[r2SCAN] rhombohedral W4N8H7 in R3m: spectral width of the hyperbolic region = 0.34 eV, C* = 8, L* = 62, CIELAB a* = -8, b* value = 2, smallest principal value of ħω_p = 0.17 eV
[r2SCAN] TiCrRe2 in Fm-3m: spectral width of the hyperbolic region = 0.00 eV, C* = 4, L* = 83, CIELAB a* = -2, b* value = 4, smallest principal value of ħω_p = 3.53 eV
[r2SCAN] rhombohedral Sr2Cd17 in R-3m: spectral width of the hyperbolic region = 0.00 eV, C* = 0.0, L* = 90, CIELAB a* = 0.00, b* value = 0.0, smallest principal value of ħω_p = 4.28 eV
[r2SCAN] NpMn2 in Fd-3m: spectral width of the hyperbolic region = 0.00 eV, C* = 10, L* = 84, CIELAB a* = 5, b* value = 9, smallest principal value of ħω_p = 2.87 eV
[r2SCAN] orthorhombic Cs2Au3 in Immm: spectral width of the hyperbolic region = 0.44 eV, C* = 6, L* = 64, CIELAB a* = 6, b* value = -1, smallest principal value of ħω_p = 1.31 eV
[r2SCAN] MnPtAs in F-43m: spectral width of the hyperbolic region = 0.00 eV, C* = 5, L* = 69, CIELAB a* = -3, b* value = -5, smallest principal value of ħω_p = 4.65 eV
[r2SCAN+rVV10] tetragonal AgCuHgGeTe4 in I-4: spectral width of the hyperbolic region = 0.00 eV, C* = 3, L* = 63, CIELAB a* = 0.00, b* value = -3, planar-surface αs = 64 %
[r2SCAN+rVV10] cubic La4GeSe3 in Pm-3m: spectral width of the hyperbolic region = 0.00 eV, C* = 3, L* = 59, CIELAB a* = -3, b* value = 0.0, smallest principal value of ħω_p = 3.56 eV
[r2SCAN] RhCuAl2 in Fm-3m: spectral width of the hyperbolic region = 0.00 eV, C* = 28, L* = 62, CIELAB a* = 26, b* value = -11, smallest principal value of ħω_p = 7.46 eV
[r2SCAN] tetragonal Cu3ScS4 in I-42m: spectral width of the hyperbolic region = 0.00 eV, C* = 17, L* = 46, CIELAB a* = -1, b* value = -17, smallest principal value of ħω_p = 1.67 eV
[r2SCAN] rhombohedral BaY3Te4 in R-3m: spectral width of the hyperbolic region = 0.00 eV, C* = 22, L* = 38, CIELAB a* = 19, b* value = -11, smallest principal value of ħω_p = 2.98 eV
[r2SCAN] hexagonal SrMg3Hg2 in P6/mmm: spectral width of the hyperbolic region = 0.00 eV, C* = 7, L* = 87, CIELAB a* = 0.00, b* value = 7, smallest principal value of ħω_p = 4.88 eV
[r2SCAN] tetragonal Ba2Ti2O5 in P4/mmm: spectral width of the hyperbolic region = 0.00 eV, C* = 6, L* = 45, CIELAB a* = -2, b* value = -6, smallest principal value of ħω_p = 0.84 eV
[r2SCAN] monoclinic Ti2Ta2N5 in C2/m: spectral width of the hyperbolic region = 0.00 eV, C* = 27, L* = 70, CIELAB a* = 14, b* value = 23, smallest principal value of ħω_p = 3.88 eV
[r2SCAN+rVV10] rhombohedral Pt3S2 in R-3m: spectral width of the hyperbolic region = 0.56 eV, C* = 4, L* = 78, CIELAB a* = -1, b* value = 4, smallest principal value of ħω_p = 1.93 eV
[r2SCAN] trigonal Y3GeS2 in P3_112: spectral width of the hyperbolic region = 0.00 eV, C* = 4, L* = 61, CIELAB a* = 1, b* value = -3, smallest principal value of ħω_p = 3.64 eV